Q: What does r2SCAN give for orthorhombic O4SrTb2 (space group Pnma)?
A: The VB1–VB2 splitting is 0.00 eV.

Q: What does r2SCAN give for rhombohedral C3Lu2N6 (space group R32)?
A: The VB1–VB2 splitting is 0.07 eV.

Task: estimate the r2SCAN+rVV10 result for monoclinic Br3ClCs6F2 (space group C2/m).
Answer: VB1–VB2 splitting 0.00 eV

Q: What does r2SCAN give for hexagonal AuCuGa2O4 (space group P-6m2)?
A: The VB1–VB2 splitting is 0.20 eV.

Q: What does r2SCAN give for orthorhombic CuMgScSe3 (space group Cmcm)?
A: The VB1–VB2 splitting is 0.05 eV.

Task: estimate the r2SCAN result for trigonal F6PbZn2 (space group P-31m).
Answer: VB1–VB2 splitting 0.70 eV

Q: What does r2SCAN+rVV10 give for monoclinic Bi2Na3ScTe6 (space group C2/m)?
A: The VB1–VB2 splitting is 0.26 eV.

Q: What does r2SCAN+rVV10 give for monoclinic ordered NBr0.5Cl0.5 (space group C2/c)?
A: The VB1–VB2 splitting is 0.73 eV.

Task: estimate the r2SCAN result for B20 GeRu.
Answer: VB1–VB2 splitting 0.14 eV

Q: What does r2SCAN+rVV10 give for triclinic Cl6CsHPt (space group P1)?
A: The VB1–VB2 splitting is 0.30 eV.

Task: estimate the r2SCAN+rVV10 result for orthorhombic F5KRbSb (space group Cmcm).
Answer: VB1–VB2 splitting 0.05 eV

Task: estimate the r2SCAN+rVV10 result for orthorhombic I3In2Na (space group Immm).
Answer: VB1–VB2 splitting 0.69 eV

Q: What does r2SCAN give for orthorhombic La4O4S2Se (space group Amm2)?
A: The VB1–VB2 splitting is 0.13 eV.

Task: estimate the r2SCAN+rVV10 result for K2ZrAs2 (space group Ibam).
Answer: VB1–VB2 splitting 0.52 eV

Q: What does r2SCAN+rVV10 give for C6H18I2N2 (space group P21/c)?
A: The VB1–VB2 splitting is 0.00 eV.

Q: What does r2SCAN give for RbGa2P5O16 (space group Pc)?
A: The VB1–VB2 splitting is 0.00 eV.